DFT results

When NH<sub>2</sub>NH adsorbed on the Ru(0001) surface precovered with 5.9 × 10^14 C<sub>2</sub>H<sub>5</sub>/cm² (simulation cell of 1.02 nm² in the surface plane) is calculated with rev-vdW-DF2, the minimum adsorbate–surface N–Ru distance is 2.11 Å, the intra-adsorbate N–H bond length is 1.03 Å and the r(N–N) within the adsorbate is 1.44 Å.